Simulation summary

## TiW2Mo4Al (R-3m), R-3m order with 50% unlike pairs
PET-OMat-S (machine-learned potential) results
formation energy: -0.1 eV per atom